First-principles data

Formula & Space group & System & Method & Remark & Result \\
\hline
single Co adatom on Mo(110) with Al in a quarter of its top layer & - & - & RPBE & not checked against measurements; functionals disagree on its spin; the added element's arrangement is assumed & hopping barrier along the easiest diffusion direction 0.660 eV \\
vacancy-compensated Zr-doped rocksalt GaN (Zr on 6.25% and vacancies on 2.08% of all cation sites) & - & fully relaxed, single Ga$_{44}$Zr$_3$N$_{48}$ SQS & HSE06 on r2SCAN+rVV10 geometries & this method missed its lab check & calculated energy gap (counting any defect levels) 1.96 eV \\
bare Cu(111) & - & inhibitor layer of acetic acid (bound by AcOH → C2H3O2* + ½ H2), 1.48 nm² cell & r2SCAN+rVV10 & this method missed its lab check on layers' densities and losses & differential reaction energy per molecule between coverages of 4.7 and 5.4 nm⁻² -0.87 eV; differential reaction energy per molecule between coverages of 5.4 and 6.1 nm⁻² -1.02 eV; differential reaction energy per molecule between coverages of 6.1 and 6.7 nm⁻² -0.71 eV; differential reaction energy per molecule between coverages of 6.7 and 7.4 nm⁻² 0.28 eV \\
the product complex of the gas-phase ligand exchange TiI4 + AlCl3 → TiClI3 + AlCl2I & - & singlet & r2SCAN-D4//ωB97X-D3(BJ) & not checked against measurements & enthalpy minus the summed enthalpies of the isolated reactants, all at 298 K -47.3 kJ mol⁻¹ \\
hydroxylated α-cristobalite SiO$_2$(101) (single silanols, 4.9 OH/nm²) & - & Ga atom (in C2H6GaO; bonded to O and C, and to 2 O of the surface) of the adsorbed product of the step O-GaEt2* + H2O → O-GaEt(OH)* + C2H6 (earlier: GaEt3 binds at O-H and loses Et as C2H6), surface concentration Γ = 0.61 nm⁻² & HSE06 ΔSCF on r2SCAN+rVV10 geometries & not checked against measurements; the product may have lower forms & core-level Ga 2p3/2 binding-energy shift (relative to Ga bonded to 3 C in gaseous GaEt3) 0.83 eV \\
phosphorus-substituted Al$_{0.67}$Sc$_{0.33}$N in the wurtzite structure at an anion-site concentration of 8.33% & - & fully relaxed, single Al$_{32}$Sc$_{16}$P$_4$N$_{44}$ SQS & LDA & the same calculation in r2SCAN+rVV10 missed its lab check & ε∞ (E ⊥ c) 5.95; ε$_∞$ parallel to c 6.53 \\
wurtzite GaN alloyed with B at 16.7% of the cation sites & - & (0001)-oriented film at +3% biaxial strain, single Ga$_{40}$B$_8$N$_{48}$ special quasirandom structure & LDA & not checked against measurements & k_t² 3.4 % \\
rutile TiO$_2$ with 2 Ti replaced by Ga and 2 by Sb in a supercell of 8 formula units & - & lowest arrangement found, stress-free, space group Cmmm, the ideal rutile cell's axes a ≤ b & GGA-PBEsol & the same calculation in r2SCAN+rVV10 missed its lab check; undoped rutile TiO2 comes out much too soft & soft-mode frequency (E ∥ a) 164 cm-1; soft TO mode frequency for E ∥ b 164 cm-1; ω$_{soft}$ (E ∥ c) 101 cm-1; a-axis soft-mode contribution normalized to the a-axis ionic dielectric constant 0.10; ratio of the soft-mode dielectric strength to the ionic permittivity along b 0.10; Δε$_{soft}$/ε$_{ion}$ along c 0.79 \\
amorphous mixed oxide of indium, gallium and zinc in the atomic proportions 4:2:3 & - & O atom (bonded to 1 In, 1 Ga and 2 Zn; 2.77 Å from the defect) at an O vacancy holding one H (charge +1; as H on metal; the missing O was bonded to 1 In, 1 Ga and 2 Zn; nearest metals Zn at 1.9 Å, Zn at 2.0 Å, Ga at 2.9 Å, Ga at 3.0 Å and In at 3.7 Å) & r²SCAN & such values missed their lab check; a learned potential made the glass; includes a lasting rearrangement of the glass & ¹⁷O QCC (C_Q) 3.19 MHz; EFG asymmetry parameter η 0.32 \\
hydroxylated α-Al$_2$O$_3$(0001) surface with 15.3 bridging OH groups per nm² & - & band of the Al-O stretch of OH bonded to two Al and Hf (mixed with the skeletal bend at Al bonded to six O; motion of the slab's own bonds; one mode per cell) at the reacting site after the step O-H* + HfI4 → O-HfI3* + HI, A$_{cell}$ = 1.4 nm² & r2SCAN+rVV10 & such values missed their lab check in r2SCAN+rVV10; the product may have lower forms; less sure, as it couples to atoms that were held & harmonic vibrational wavenumber ν̃ 632 cm-1; harmonic wavenumber ν̃ of the deuterated analogue (D instead of H) 595 cm-1 \\
process MoOBr$_2$(g) + e⁻ → MoOBr(g) + Br⁺(g) + 2e⁻ & - & - & r2SCAN-D4//ωB97X-D3(BJ) & not checked against measurements & thermochemical reaction threshold ΔE(0 K) 15.69 eV \\
Sc$_3$P & Pnma, #62 & after r2SCAN structural relaxation, unit cell with c < a < b & r2SCAN + Boltzmann transport with a constant mean free path & this method missed its lab check; the mean Hall coefficient's sign depends on the scattering that is assumed; the bands' parts of the mean Hall coefficient nearly cancel, so unequal scattering could change even its sign & ordinary Hall effect (OHE) coefficient in a weak a-axis magnetic field at 295 K (negative for electrons) -3.77 ×10⁻¹⁰ m³/C; ordinary Hall coefficient R$_0$ at 295 K in a weak field parallel to b (negative for electron-like carriers) -18.8 ×10⁻¹⁰ m³/C; normal Hall coefficient at 295 K in a weak magnetic field parallel to c (negative for n-type conduction) 19.3 ×10⁻¹⁰ m³/C; ordinary R$_H$ at 295 K (low-field limit, directional average, negative if electron-like) -1.10 ×10⁻¹⁰ m³/C \\